Simulation summary

## monoclinic LuSc₃N₂O₃ (space group No. 8)
DFT-r2SCAN results
mean atomic volume: 12.8 Å^3/atom